DFT results

* ZnCaSi (space group Imma): GGA-PBEsol volume 18.1 Å³/atom
* SnCuY (space group P4/nmm): LDA N(E) within ~0.2 eV of E$_F$ 0.304 states/eV per atom